First-principles data

When rhombohedral Mn2OSe (space group R-3m, rhombohedral) is calculated with r2SCAN (remark: doubtful: it includes the strain energy of another functional's geometry), the formation energy from the elements is -1.21 eV per atom.
We ran HSE06 on a sheet of CuF2 (on the lattice of AgF2) and found that its net magnetization is 0.33 μ_B/atom.
We ran rigid-ion Morse (force field) on tetragonal BaTiO3 (space group P4mm) (+3% biaxial strain in the (100) plane) (remark: doubtful) and found that its min. optical phonon freq. at Γ (imag. as negative) is 181.9 cm⁻¹.
When wurtzite AlN (space group P63mc) (+1.5% biaxial strain in the (0001) plane, other dimensions held) is calculated with PBEsol, the min. optical phonon freq. at Γ (imag. as negative) is 238.1 cm⁻¹ and the mean electronic dielectric constant ε∞ is 4.641. When unstrained AlN (P63mc) is measured, the electronic permittivity is 4.6.
We ran PBE on trigonal Cd2OTe (space group P3m1, trigonal) (at 2 GPa) and found that its ΔV/V0 is -4.006 %.
When cubic Zn6MnO8 (space group Fm-3m, cubic) is calculated with PET-OMat-S (machine-learned potential), the cell volume per atom is 10.7 A^3/atom.
When orthorhombic Al2B3N4P (space group Imm2, orthorhombic) is calculated with PET-OMat-S+D3(BJ) (machine-learned potential), the cell volume per atom is 8.7 A^3/atom.
We ran PBE0@PBE on orthorhombic GeSiO4 (space group Cmmm, orthorhombic) (+1.5% [100] uniaxial strain) and found that its theoretical E_gap is 5.72 eV.
We ran PET-MAD-S 1.6+D3(BJ) (machine-learned potential) on monoclinic Sc3InN4 (space group C2/m, monoclinic) (C2/m ordering, 42% unlike pairs) and found that its cell volume per atom is 11.5 A^3/atom.
When monoclinic Co2GeSi (space group P21, monoclinic) (-1% [100] uniaxial strain) is calculated with PBEsol, the theoretical E_gap is 0.00 eV.
We ran r2SCAN on tetragonal HfZrVN3 (space group I4mm, tetragonal) and found that its DOS near EF (about ±0.2 eV) is 0.333 states/eV per atom and its spin polarization P close to the Fermi level is 37.15 %.
When monoclinic WMo3S6Se2 (space group Cm, monoclinic) (at 1.5 GPa) is calculated with LDA (remark: doubtful), the electron effective mass is 0.49 m₀.